First-principles data

reaction Ru(C2H5)Cp(CO)2* + O* → Ru(cyclo[CCHCHCHCH])(C2H5)(CO)2* + OH* on Ru(10-15) precovered with 5.9 O per nm², 1.69 nm² cell
functional: optB88-vdW//rev-vdW-DF2
remark: the same calculation in rev-vdW-DF2 missed its lab check on clean surfaces' barriers; the layer rearranges into a higher form than its reference, and a lower one may exist; the barrier may be far too high, as the path may not begin at the reactant's lowest pose; the search may have missed a lower arrangement of the layer
barrier height from the separately adsorbed reactants: 1.97 eV